First-principles data

compound, space group, system, method, ionization energy [eV]
magnesium telluride(010) slab, Pmmn, slab thickness = 14.0 Å, LAK, 6.00